First-principles data

Hf3RhO (Cmcm) was studied in r2SCAN, quasi-harmonic to first order, where its coefficient of linear thermal expansion parallel to c at 300 K from DFT with the r2SCAN functional equals 1.1 ppm/K.